Calculated properties

We ran HSE06 on a (010)-oriented surface of BiGaSe3 [P21/m, #11] (7.8 Å thick) (remark: doubtful: the cells may differ in a second way, such as a distortion that only some of them made, so their differences needn't come from the stated change) and found that its calculated band gap is 2.09 eV.
When TiTa2 [I4/mmm, #139] is calculated with LDA (VWN), the calculated band gap is 0.00 eV.
When a (001)-oriented surface of V2Ni3 [Cmcm, #63] (8.2 Å thick) is calculated with v2-sregTM, the calculated band gap is 0.00 eV.
When a (11-20)-oriented surface of In2Al2NP3 [P3m1, #156] (5.8 Å thick) is calculated with HSE06, the calculated band gap is 1.90 eV.
When a (110)-oriented surface of Mg3AuZn2 [P4/mmm, #123] (4.7 Å thick) is calculated with BEEF-vdW, the calculated band gap is 0.00 eV.
We ran HISS on FePd4Pt4 [C2/m, #12] and found that its calculated band gap is 0.00 eV.
We ran r2SCAN+SOC on a (100)-oriented surface of IrPd3 [I4/mmm, #139] (3.9 Å thick) and found that its calculated band gap is 0.00 eV.
When the (10-10) surface of Ti2TaZn6 [P6/mmm] (12.6 Å film) is calculated with r2SCAN+SOC, the calculated band gap is 0.00 eV.